First-principles data

When Ni2Te in P-3m1 is calculated with r2SCAN+rVV10, the ρ_calc is 7.99 g/cm3, the energy relative to the most stable decomposition products is 15 meV atom⁻¹, the atomization energy per atom is 4.23 eV/atom and the density of states at the Fermi level is 0.60 per eV per atom.

When Ca3Ga2Ge4O14 (calcium gallogermanate) in #5 is calculated with DFT-r2SCAN, the ρ_calc is 4.57 g/cm3, the energy relative to the most stable decomposition products is 31 meV atom⁻¹ and the atomization energy per atom is 5.28 eV/atom.

When CaAl4 in I4/mmm is calculated with DFT-r2SCAN, the ρ_calc is 2.35 g/cm3, the energy relative to the most stable decomposition products is 1 meV atom⁻¹, the atomization energy per atom is 3.52 eV/atom and the density of states at the Fermi level is 0.29 per eV per atom. In the lab, CaAl4 (phase not stated) shows a density of 2.33 g/cm³ (X-ray density).

When NaYMgWO6 in Pc is calculated with DFT-r2SCAN, the ρ_calc is 6.08 g/cm3, the energy relative to the most stable decomposition products is 35 meV atom⁻¹ and the atomization energy per atom is 6.08 eV/atom.

We ran DFT-r2SCAN on Mn3Al2Ge in #65 and found that its ρ_calc is 5.80 g/cm3, its energy relative to the most stable decomposition products is 19 meV atom⁻¹, its atomization energy per atom is 3.71 eV/atom and its density of states at the Fermi level is 0.41 per eV per atom.

We ran r2SCAN+rVV10 on stannite Ag2ZnSiSe4 and found that its ρ_calc is 5.46 g/cm3, its energy relative to the most stable decomposition products is 47 meV atom⁻¹ and its atomization energy per atom is 3.37 eV/atom.

We ran r2SCAN+rVV10 on NbO2F (niobium dioxyfluoride) in #9 and found that its ρ_calc is 4.34 g/cm3, its energy relative to the most stable decomposition products is 31 meV atom⁻¹ and its atomization energy per atom is 6.39 eV/atom. As measured, NbO2F (cubic, Pm-3m) has a density of 4 g/cm³ (298 K).

We ran DFT-r2SCAN on MnPd7As2 in #139 and found that its ρ_calc is 9.86 g/cm3, its energy relative to the most stable decomposition products is 18 meV atom⁻¹, its atomization energy per atom is 4.17 eV/atom and its density of states at the Fermi level is 0.37 per eV per atom.